crystal & system & functional & remark & result \\
\hline
Mo(NH2)(CO)5* → Mo(CO)5* + NH2* on the Mo/N-terminated β-Mo2N(001) surface & - & harmonic transition-state theory on RPBE//rev-vdW-DF2 & - & 200 °C forward rate constant, log10(k/s⁻¹) 7.6; 300 °C forward rate constant, log10(k/s⁻¹) 8.7; 400 °C forward rate constant, log10(k/s⁻¹) 9.5; log10(k_rev/s⁻¹) at 300 °C, per site at unit coverages -2.0 \\
C2H2(a) → 2 CH(a) over Rh(211) & - & harmonic transition-state theory on r2SCAN+rVV10//rev-vdW-DF2 & the same calculation in rev-vdW-DF2 missed its lab check on barriers; a much lower path may exist; the slab's lower magnetic state isn't used & 200 °C forward rate constant, log10(k/s⁻¹) 0.1; 300 °C forward rate constant, log10(k/s⁻¹) 2.4; 400 °C forward rate constant, log10(k/s⁻¹) 4.0; log10(k_rev/s⁻¹) at 300 °C, per site at unit coverages -2.3; base-10 logarithm of the reactive sticking coefficient at 300 °C 0.0 \\
the reaction BF2* → BF* + F* on Mo(111) & - & harmonic transition-state theory on RPBE//rev-vdW-DF2 & - & 200 °C forward rate constant, log10(k/s⁻¹) 8.1; 300 °C forward rate constant, log10(k/s⁻¹) 8.9; 400 °C forward rate constant, log10(k/s⁻¹) 9.6; log10(k_rev/s⁻¹) at 300 °C, per site at unit coverages 3.1 \\
ring scission of cyclo[CCCHCHCH]* giving the open chain CCHCHCHC* on Al-terminated Al3Ti(110) & - & harmonic transition-state theory on rev-vdW-DF2 & this method missed its lab check on barriers & 200 °C forward rate constant, log10(k/s⁻¹) 7.5; 300 °C forward rate constant, log10(k/s⁻¹) 8.5; 400 °C forward rate constant, log10(k/s⁻¹) 9.2; log10 of the reverse rate constant in s⁻¹ at 300 °C 11.3 \\
Al(C2H5)3F* + RhF5* → Al(C2H5)2F* + Rh(C2H5)F5* step on the (110) surface of RhAl with mixed Al/Rh termination & - & harmonic transition-state theory on r2SCAN+rVV10//rev-vdW-DF2 & the same calculation in rev-vdW-DF2 missed its lab check on barriers; a bond is so stretched that an adsorbate may be little more than its pieces; the barrier may be far too high, as the path may not begin at the reactant's lowest pose; the path may not begin at the reactant's pose; only an estimate, as no saddle converged; a reactant or product has no intact minimum & log10(kf/s⁻¹) at 200 °C, per site at unit coverages -10.5; log10(kf/s⁻¹) at 300 °C, per site at unit coverages -6.4; log10(kf/s⁻¹) at 400 °C, per site at unit coverages -3.5 \\
hydrogen loss from adsorbed NH2 (NH2* → NH* + H*) on the Mo/Si-terminated (110) slab of tetragonal MoSi2 & - & harmonic transition-state theory on rev-vdW-DF2 & this method missed its lab check on barriers; a much lower path may exist & 200 °C forward rate constant, log10(k/s⁻¹) 2.8; 300 °C forward rate constant, log10(k/s⁻¹) 4.7; 400 °C forward rate constant, log10(k/s⁻¹) 6.0; log10(k_rev/s⁻¹) at 300 °C, per site at unit coverages 0.3 \\
Ti(NH)I2(ads) → TiNI2(ads) + H(ads) on TiN(100) with mixed N/Ti termination & - & harmonic transition-state theory on optB88-vdW//rev-vdW-DF2 & the same calculation in rev-vdW-DF2 missed its lab check on barriers & 200 °C forward rate constant, log10(k/s⁻¹) -0.2; 300 °C forward rate constant, log10(k/s⁻¹) 2.0; 400 °C forward rate constant, log10(k/s⁻¹) 3.5; log10(k_rev/s⁻¹) at 300 °C, per site at unit coverages 7.2 \\
reaction H2O* + O* → 2 OH* on Si-terminated C54-TiSi2(111) & - & harmonic transition-state theory on r2SCAN+rVV10//rev-vdW-DF2 & the same calculation in rev-vdW-DF2 missed its lab check on barriers & log10(kf/s⁻¹) at 200 °C, per site at unit coverages 11.7; log10(kf/s⁻¹) at 300 °C, per site at unit coverages 11.7; log10(kf/s⁻¹) at 400 °C, per site at unit coverages 11.7; log10(k_rev/s⁻¹) at 300 °C, per site at unit coverages 9.9 \\
the reaction CH2CH* → CH2* + CH* on Si-terminated CoSi2(111) & - & harmonic transition-state theory on RPBE//rev-vdW-DF2 & - & 200 °C forward rate constant, log10(k/s⁻¹) -4.7; 300 °C forward rate constant, log10(k/s⁻¹) -1.6; 400 °C forward rate constant, log10(k/s⁻¹) 0.6; log10(k_rev/s⁻¹) at 300 °C, per site at unit coverages 6.8 \\
reaction chain-C6* → CCCCC* + C* on Si-terminated IrSi(011) (axes b < a < c) & chain-C6: a chain of bare carbon atoms & harmonic transition-state theory on rev-vdW-DF2 & this method missed its lab check on barriers & 200 °C forward rate constant, log10(k/s⁻¹) -7.9; 300 °C forward rate constant, log10(k/s⁻¹) -4.3; 400 °C forward rate constant, log10(k/s⁻¹) -1.8; log10(k_rev/s⁻¹) at 300 °C, per site at unit coverages 5.5 \\
decomposition of adsorbed CCCC to adsorbed CCC and adsorbed atomic carbon on the Ru(0001) surface & - & harmonic transition-state theory on RPBE//rev-vdW-DF2 & - & 200 °C forward rate constant, log10(k/s⁻¹) 1.6; 300 °C forward rate constant, log10(k/s⁻¹) 3.5; 400 °C forward rate constant, log10(k/s⁻¹) 4.9; log10(k_rev/s⁻¹) at 300 °C, per site at unit coverages -1.7 \\
RuCl2(CO)3(a) → RuCl(CO)3(a) + Cl(a) on the Al-terminated (100) face of RuAl & - & harmonic transition-state theory on r2SCAN+rVV10//rev-vdW-DF2 & the same calculation in rev-vdW-DF2 missed its lab check on barriers; it probably has a faster way to split; no saddle, as the path falls straight to the products & 200 °C forward rate constant, log10(k/s⁻¹) 9.9; 300 °C forward rate constant, log10(k/s⁻¹) 10.4; 400 °C forward rate constant, log10(k/s⁻¹) 10.7; log10(k_rev/s⁻¹) at 300 °C, per site at unit coverages 4.4; base-10 logarithm of the reactive sticking coefficient at 300 °C 0.0 \\
CH3CNCH3_ads → CH3NCCH2_ads + H_ads step on the Ru/Si-terminated surface of CsCl-type RuSi(110) & - & harmonic transition-state theory on rev-vdW-DF2 & this method missed its lab check on barriers & 200 °C forward rate constant, log10(k/s⁻¹) 2.6; 300 °C forward rate constant, log10(k/s⁻¹) 4.0; 400 °C forward rate constant, log10(k/s⁻¹) 5.1; log10(k_rev/s⁻¹) at 300 °C, per site at unit coverages 9.0 \\
SiCl3CH2CHCH2* dissociation into CH2CHCH2* and SiCl3* on the Ni/Si-terminated NiSi(111) surface & - & harmonic transition-state theory on rev-vdW-DF2 & this method missed its lab check on barriers; only an estimate, as no saddle converged & 200 °C forward rate constant, log10(k/s⁻¹) -7.8; 300 °C forward rate constant, log10(k/s⁻¹) -4.0; 400 °C forward rate constant, log10(k/s⁻¹) -1.3; log10(k_rev/s⁻¹) at 300 °C, per site at unit coverages -12.7; base-10 logarithm of the reactive sticking coefficient at 300 °C -8.0 \\
the reaction SiH2OC(CH3)(CHC(CH3)(O))* → acac* + SiH2* on Ni(111) & acac: acetylacetonate & harmonic transition-state theory on optB88-vdW//rev-vdW-DF2 & the same calculation in rev-vdW-DF2 missed its lab check on barriers; the saddle has no imaginary mode on a rigid slab & 200 °C forward rate constant, log10(k/s⁻¹) 6.6; 300 °C forward rate constant, log10(k/s⁻¹) 7.8; 400 °C forward rate constant, log10(k/s⁻¹) 8.6; log10(k_rev/s⁻¹) at 300 °C, per site at unit coverages 10.3 \\
SiClF3(a) → SiF3(a) + Cl(a) on the Si-terminated (10-12) face of TaSi2 & - & harmonic transition-state theory on optB88-vdW//rev-vdW-DF2 & the same calculation in rev-vdW-DF2 missed its lab check on barriers & 200 °C forward rate constant, log10(k/s⁻¹) 6.4; 300 °C forward rate constant, log10(k/s⁻¹) 7.4; 400 °C forward rate constant, log10(k/s⁻¹) 8.1; log10(k_rev/s⁻¹) at 300 °C, per site at unit coverages 0.8; base-10 logarithm of the reactive sticking coefficient at 300 °C -5.4 \\
formation of surface-bound Al(CH3CH(CH2)CH3)F and CH3CH(CH2)CH3 species from adsorbed Al(CH3CH(CH2)CH3)2F on the (110) face of NiAl terminated by aluminum and nickel & - & harmonic transition-state theory on optB88-vdW//rev-vdW-DF2 & the same calculation in rev-vdW-DF2 missed its lab check on barriers & 200 °C forward rate constant, log10(k/s⁻¹) 8.1; 300 °C forward rate constant, log10(k/s⁻¹) 8.8; 400 °C forward rate constant, log10(k/s⁻¹) 9.4; log10(k_rev/s⁻¹) at 300 °C, per site at unit coverages 11.3; base-10 logarithm of the reactive sticking coefficient at 300 °C 0.0 \\
Al(CH3)Cl2(ads) → Al(CH3)Cl(ads) + Cl(ads) on Al3Sc(111) with mixed Al/Sc termination & - & harmonic transition-state theory on rev-vdW-DF2 & this method missed its lab check on barriers & 200 °C forward rate constant, log10(k/s⁻¹) 11.9; 300 °C forward rate constant, log10(k/s⁻¹) 12.0; 400 °C forward rate constant, log10(k/s⁻¹) 12.1; log10(k_rev/s⁻¹) at 300 °C, per site at unit coverages 10.0; base-10 logarithm of the reactive sticking coefficient at 300 °C 0.0 \\
dissociation of adsorbed NO into adsorbed N and O on Co/Si-terminated CoSi(100) & - & harmonic transition-state theory on optB88-vdW//rev-vdW-DF2 & the same calculation in rev-vdW-DF2 missed its lab check on barriers & 200 °C forward rate constant, log10(k/s⁻¹) 3.1; 300 °C forward rate constant, log10(k/s⁻¹) 4.6; 400 °C forward rate constant, log10(k/s⁻¹) 5.7; log10(k_rev/s⁻¹) at 300 °C, per site at unit coverages -7.8 \\
C2(ads) → 2 C(ads) on Mo3Si(110) (Si termination) & - & harmonic transition-state theory on RPBE//rev-vdW-DF2 & - & 200 °C forward rate constant, log10(k/s⁻¹) -4.1; 300 °C forward rate constant, log10(k/s⁻¹) -1.1; 400 °C forward rate constant, log10(k/s⁻¹) 1.0; log10(k_rev/s⁻¹) at 300 °C, per site at unit coverages 10.5 \\
reaction CO* → C* + O* on Al-terminated θ-CuAl2(001) & - & harmonic transition-state theory on RPBE//rev-vdW-DF2 & - & 200 °C forward rate constant, log10(k/s⁻¹) 8.0; 300 °C forward rate constant, log10(k/s⁻¹) 8.9; 400 °C forward rate constant, log10(k/s⁻¹) 9.5; log10(k_rev/s⁻¹) at 300 °C, per site at unit coverages -10.0; base-10 logarithm of the reactive sticking coefficient at 300 °C -6.3 \\
reaction Ni(cyclo[C(CHCH3)CHCHCHCH])(EtCp)* → Ni(EtCp)* + cyclo[C(CHCH3)CHCHCHCH]* on Ni-terminated δ-Ni2Si(100) (axes b < a < c) & - & harmonic transition-state theory on rev-vdW-DF2 & this method missed its lab check on barriers; the saddle has no imaginary mode on a rigid slab; the barrier may be too low, as DFT didn't follow the whole path & 200 °C forward rate constant, log10(k/s⁻¹) 7.1; 300 °C forward rate constant, log10(k/s⁻¹) 8.1; 400 °C forward rate constant, log10(k/s⁻¹) 8.8; log10(k_rev/s⁻¹) at 300 °C, per site at unit coverages 5.4 \\
dissociation of adsorbed SiH2I into SiHI* and H* on Si-terminated t-WSi2(112) (tetragonal) & - & harmonic transition-state theory on rev-vdW-DF2 & this method missed its lab check on barriers & 200 °C forward rate constant, log10(k/s⁻¹) 7.6; 300 °C forward rate constant, log10(k/s⁻¹) 8.4; 400 °C forward rate constant, log10(k/s⁻¹) 8.9; log10(k_rev/s⁻¹) at 300 °C, per site at unit coverages 4.8 \\
dissociation of adsorbed PH2 into adsorbed PH and H on Ir(111) & - & harmonic transition-state theory on RPBE//rev-vdW-DF2 & - & 200 °C forward rate constant, log10(k/s⁻¹) 10.2; 300 °C forward rate constant, log10(k/s⁻¹) 10.7; 400 °C forward rate constant, log10(k/s⁻¹) 11.0; log10(k_rev/s⁻¹) at 300 °C, per site at unit coverages 5.5 \\
reaction Al(CH3CH(CH2)CH3)2* + Co(tmeda)Cl2* → Al(CH3CH(CH2)CH3)2Cl* + Co(tmeda)Cl* on Al/Co-terminated CoAl(110) & tmeda: tetramethylethylenediamine & harmonic transition-state theory on rev-vdW-DF2 & this method missed its lab check on barriers; close to its periodic image, so may depend on the cell's size; no saddle, as the path falls straight to the products & log10(kf/s⁻¹) at 200 °C, per site at unit coverages 13.0; log10(kf/s⁻¹) at 300 °C, per site at unit coverages 13.1; log10(kf/s⁻¹) at 400 °C, per site at unit coverages 13.1; log10(k_rev/s⁻¹) at 300 °C, per site at unit coverages 7.5 \\
the reaction Al(N(CH3)2)* → Al* + N(CH3)2* on Al/Ir-terminated IrAl(110) & - & harmonic transition-state theory on optB88-vdW//rev-vdW-DF2 & the same calculation in rev-vdW-DF2 missed its lab check on barriers & 200 °C forward rate constant, log10(k/s⁻¹) -2.5; 300 °C forward rate constant, log10(k/s⁻¹) -0.1; 400 °C forward rate constant, log10(k/s⁻¹) 1.6; log10(k_rev/s⁻¹) at 300 °C, per site at unit coverages 9.3 \\
NCCHO* → HCO* + CN* on Cu(111) & - & harmonic transition-state theory on optB88-vdW//rev-vdW-DF2 & the same calculation in rev-vdW-DF2 missed its lab check on barriers & 200 °C forward rate constant, log10(k/s⁻¹) 5.0; 300 °C forward rate constant, log10(k/s⁻¹) 6.4; 400 °C forward rate constant, log10(k/s⁻¹) 7.4; log10(k_rev/s⁻¹) at 300 °C, per site at unit coverages 5.4; base-10 logarithm of the reactive sticking coefficient at 300 °C -4.9 \\
(CH3)3CN(a) → CH3C(CH2)(CH3)N(a) + H(a) on the Si-terminated (110) face of Mo5Si3 & - & harmonic transition-state theory on rev-vdW-DF2 & this method missed its lab check on barriers; the barrier may be too low, as DFT didn't follow the whole path & 200 °C forward rate constant, log10(k/s⁻¹) -3.8; 300 °C forward rate constant, log10(k/s⁻¹) -1.0; 400 °C forward rate constant, log10(k/s⁻¹) 0.9; log10(k_rev/s⁻¹) at 300 °C, per site at unit coverages -0.9 \\
CHOH* → CH* + OH* on Pt(111) & - & harmonic transition-state theory on r2SCAN+rVV10//rev-vdW-DF2 & the same calculation in rev-vdW-DF2 missed its lab check on barriers & 200 °C forward rate constant, log10(k/s⁻¹) 2.6; 300 °C forward rate constant, log10(k/s⁻¹) 4.5; 400 °C forward rate constant, log10(k/s⁻¹) 5.8; log10(k_rev/s⁻¹) at 300 °C, per site at unit coverages 4.5 \\
the reaction CH3N* → CH3* + N* on Hf/N-terminated HfN(100) & - & harmonic transition-state theory on r2SCAN+rVV10//rev-vdW-DF2 & the same calculation in rev-vdW-DF2 missed its lab check on barriers; the program warned about an electronic state & 200 °C forward rate constant, log10(k/s⁻¹) -9.3; 300 °C forward rate constant, log10(k/s⁻¹) -5.6; 400 °C forward rate constant, log10(k/s⁻¹) -2.9; log10(k_rev/s⁻¹) at 300 °C, per site at unit coverages -4.3 \\
cyclo[CCHCH(O)CHCH]* → CHCH(O)CHCHC* on W(110) & - & harmonic transition-state theory on optB88-vdW//rev-vdW-DF2 & the same calculation in rev-vdW-DF2 missed its lab check on barriers & 200 °C forward rate constant, log10(k/s⁻¹) 8.6; 300 °C forward rate constant, log10(k/s⁻¹) 9.4; 400 °C forward rate constant, log10(k/s⁻¹) 9.9; log10 of the reverse rate constant in s⁻¹ at 300 °C 4.3 \\
the reaction CH3CO* → CH2CO* + H* on Co(0001) & - & harmonic transition-state theory on r2SCAN+rVV10//rev-vdW-DF2 & the same calculation in rev-vdW-DF2 missed its lab check on barriers & 200 °C forward rate constant, log10(k/s⁻¹) 4.6; 300 °C forward rate constant, log10(k/s⁻¹) 6.0; 400 °C forward rate constant, log10(k/s⁻¹) 7.0; log10(k_rev/s⁻¹) at 300 °C, per site at unit coverages 7.0 \\